Simulation summary

Within r2SCAN, harmonic, rhombohedral PaCF in R-3m, #166 is found to have a r2SCAN-calculated lowest optical vibrational frequency at Γ (minus sign for imaginary modes) of 103 cm-1, a r2SCAN frequency of the highest-lying Γ phonon before the LO-TO correction of 611 cm-1, a r2SCAN frequency of the softest cell-doubling mode (imaginary shown as negative) of 48 cm-1, a wavenumber of the largest imaginary mode at the r²SCAN level (written as negative, 0 if absent) of 0 cm-1, an ω_max (r2SCAN) of 680 cm-1 and a r²SCAN mean phonon frequency of 302 cm-1.